Computed values

formula	space group	case	theory	strain perpendicular to the (001) plane [%]
Fe₂Ni₃Pt₃	P4̄m2, #115	biaxially strained by -1% in the (001) plane	PBEsol	1.113
AsBiO₄	I4₁/a, #88	biaxially strained by +2% in the (001) plane	PBE	-2.086
CaFeMnP₂	I4̄m2, #119	biaxially strained by -1% in the (001) plane	PBEsol	1.043
CGeSn₂	P4̄m2, #115	biaxially strained by +2% in the (001) plane	r²SCAN	-1.656
Si₁₁Sn	P4̄m2, #115	biaxially strained by +1% in the (001) plane	PBEsol	-0.823
BiNaS₂	I4₁/amd, #141	biaxially strained by +3% in the (001) plane	PBEsol	-1.129
tetragonal HfO₃Sr	-	biaxially strained by -1.5% in the (001) plane	PBEsol	0.765
ordered CsBr₀.₅I₀.₅	P4/mmm, #123	biaxially strained by -1% in the (001) plane	PBE	0.402